First-principles data

Task: estimate the r2SCANh result for zinc metatitanate [No. 14].
Answer: average volume per atom 10.1 Å³ per atom

Q: What does Boltzmann equation in r2SCAN, with Ba's mass set to 40 give for Ba2CrOsO6 [No. 225] (temperature: 300, mass of: Ba, mass: 40.0) (remark: without scattering by spins)?
A: The b-direction κph at 300 K from the Peierls–Boltzmann equation at the r²SCAN level, with one element assigned a different atomic mass is 11.49 W/mK and the r²SCAN Boltzmann transport lattice thermal conductivity κ_lat along c at 300 K with an artificial mass for one element is 11.49 W/mK.

Task: estimate the DFT-r2SCAN result for a (10-10)-oriented surface of HfTa8Pt8AuAl9 [No. 157].
Answer: surface energy γ 2.58 J m-2

Task: estimate the DFT-r2SCAN result for KNaHCl [R3m].
Answer: net spin moment 0.00 μB/atom

Task: estimate the r2SCAN+U result for neodymium oxytungstate [No. 13] (remark: 4f levels left out).
Answer: calculated band gap 3.82 eV

Task: estimate the r2SCAN+rVV10 result for TlAgBi2SnSe2S3 [No. 156].
Answer: density ρ 6.93 g/cm³, energy relative to the most stable decomposition products 47 meV/atom and cohesive energy Ec 3.27 eV per atom

Q: What does r2SCAN+rVV10 give for Ca2(O2)F2 [No. 15]?
A: The density ρ is 3.22 g/cm³, the energy relative to the most stable decomposition products is 12 meV/atom and the cohesive energy Ec is 5.23 eV per atom.

Q: What does r2SCAN+U give for Cs2Ni2W3O12 [No. 198] (temperature: 300) (remark: without scattering by spins)?
A: The largest principal value of the r2SCAN+U BTE lattice thermal conductivity tensor at 300 K is 0.78 W/mK, the average lattice thermal conductivity of the isotopically pure crystal at 300 K (BTE, r2SCAN+U) is 0.78 W/mK, the κL along a at 300 K (BTE, r2SCAN+U) is 0.78 W/mK, the κ_lat,b (300 K, BTE, r²SCAN+U) is 0.78 W/mK and the lattice thermal conductivity along the c axis at 300 K (BTE, r2SCAN+U) is 0.78 W/mK.

Q: What does optB86b-vdW give for InSbSeS2 [No. 166]?
A: The average volume per atom is 24.5 Å³ per atom.

Q: What does r2SCAN+rVV10 give for a (01-16)-oriented surface of NaGa3SnP4 [No. 156] (remark: may be polar)?
A: The surface energy γ is 0.93 J m-2.

Task: estimate the DFT-r2SCAN result for a (10-14)-oriented surface of La2GaAlO6 [No. 148].
Answer: VBM depth below vacuum 6.40 eV

Q: What does DFT-r2SCAN give for BeGeN2 [No. 26]?
A: The shear modulus is 159 GPa and the Young's modulus E is 381 GPa.